{"formula": "B4TeSe3S4", "sg": "P1", "xc": "rVV10", "remark": "doubtful: the cell and its end members may not have kept one structure", "mixing enthalpy with respect to P-1 BSeS and P-1 BTeS [meV atom⁻¹]": 3.238}